DFT results

* initially clean (101̄0) facet of wurtzite-phase ZnO with HCl adsorbed to an areal density of 0.7 × 10¹⁴ cm⁻², simulation cell with a 1.34 nm² cross-section parallel to the surface: r2SCAN+rVV10 (remark: from a provisional projection) mean ICOHP of the intact back bonds to Zn before the modification (surface O bonded to 1 H of the added atoms) -2.56 eV, mean ICOHP of the intact back bonds to Zn after the modification (surface O bonded to 1 H of the added atoms) -1.60 eV